Calculated properties

BAs (F-43m), under a constant hydrostatic tension of 2 GPa, in shear on (111) along [11-2], other stresses relaxed, stress and strain counted from the hydrostatic state by r2SCAN meta-GGA -> strain enthalpy ΔH at shear strain γ = 21% 186.6 meV/atom, strain enthalpy ΔH at shear strain γ = 24.5% 241.6 meV/atom, strain enthalpy ΔH at shear strain γ = 28% 300.1 meV/atom, strain enthalpy ΔH at shear strain γ = 31.5% 360.9 meV/atom, strain enthalpy ΔH at shear strain γ = 35% 423.4 meV/atom, strain enthalpy ΔH at shear strain γ = 38.5% 486.1 meV/atom
ZnO (P6₃mc), B4 structure, shear plane (0001), shear direction [11̄00], other stresses relaxed to a constant 2 GPa hydrostatic tension, stress and strain as increments from the hydrostatic state by r2SCAN meta-GGA -> strain enthalpy ΔH at shear strain γ = 21% 61.1 meV/atom, strain enthalpy ΔH at shear strain γ = 24.5% 81.3 meV/atom, strain enthalpy ΔH at shear strain γ = 28% 103.2 meV/atom, strain enthalpy ΔH at shear strain γ = 31.5% 126.2 meV/atom, strain enthalpy ΔH at shear strain γ = 33.3% 138.3 meV/atom, strain enthalpy ΔH at shear strain γ = 35% 149.1 meV/atom